Calculated properties

## Si(100)-(2×1):H with H–Si–Si–H dimers, Cl atom (bonded to Ga; one of 3 alike) of intact adsorbed GaCl3, adsorption density 0.85 nm⁻²
r²SCAN ΔSCF on r²SCAN+rVV10 geometries results
remark: its lab check passed, but had no case like this; at best metastable, as a reacted form is lower
core-level Cl 2p3/2 binding energy (from the vacuum level of the adsorbate-free surface, calibrated to one measured line): 203.80 eV

## α-cristobalite SiO2(101) with 4.9 single silanols per nm², Cl atom (in Cl3H3MoN2; bonded to Mo; accepting 2 H bonds from O) of the adsorbed product of the step O-MoCl4* + N2H4 → O-MoCl3(NHNH2)* + HCl (earlier: MoCl5 binds at O-H and loses Cl as HCl), coverage 0.61 per nm²
PBEsol ΔSCF on r²SCAN+rVV10 geometries results
remark: its lab check passed, but had no case like this; the product may have lower forms
core-level Cl 2p3/2 binding energy (from the vacuum level of the adsorbate-free surface, calibrated to one measured line): 204.11 eV

## a-Al2O3 (7.2 F/nm²), Cl atom (bonded to Si) of intact adsorbed SiH2Cl2, adsorption density 0.90 nm⁻²
HSE06 ΔSCF on r²SCAN+rVV10 geometries results
remark: its lab check passed, but had no case like this; one small patch, and a learned potential made the glass; the surface is metastable, as it has a lower form
core-level Cl 2p3/2 binding energy (from the vacuum level of the adsorbate-free surface, calibrated to one measured line): 206.57 eV

## fluorinated monoclinic HfO2(001) surface with 7.6 bridging F atoms per nm², Cl atom (bonded to Hf of the surface) of reacted SiMe3Cl (split into C3H9Si (on O) and Cl (on Hf)), adsorption density 0.95 nm⁻²
PBEsol ΔSCF on r²SCAN+rVV10 geometries results
remark: its lab check passed, but had no case like this; one of several forms of this termination; the surface is metastable, as it has a lower form; other products may be lower
core-level Cl 2p3/2 binding energy (from the vacuum level of the adsorbate-free surface, calibrated to one measured line): 203.66 eV

## Ru(0001)-(2×2) with 0.25 ML of O in hcp sites, Cl atom (bonded to 3 Ru of the surface) of adsorbed atomic Cl, adsorption density 0.99 nm⁻²
PBEsol ΔSCF on r²SCAN+rVV10 geometries results
core-level Cl 2p3/2 binding energy (from the Fermi level, calibrated to one measured line): 198.81 eV

## Mo(110) (clean surface), Cl atom (in Cl3Ti; bonded to Ti, and to 2 Mo of the surface; Cl-Ti 2.48 Å, Cl-surface Mo 2.61 Å) of the adsorbed product of the step TiCl4 → TiCl3* + Cl*, adsorption density 0.89 nm⁻²
RPBE ΔSCF on r²SCAN+rVV10 geometries results
remark: its lab check passed, but had no case like this; the product may have lower forms
core-level Cl 2p3/2 binding energy (from the Fermi level, calibrated to one measured line): 199.64 eV

## Ir(111) (clean surface), Cl atom (in Cl2Si; bonded to Si) of reacted SiH2Cl2 (split into Cl2Si (on Ir) and 2 × H (on Ir)), adsorption density 0.98 nm⁻²
RPBE ΔSCF on r²SCAN+rVV10 geometries results
remark: its lab check passed, but had no case like this; other products may be lower
core-level Cl 2p3/2 binding energy (from the Fermi level, calibrated to one measured line): 199.09 eV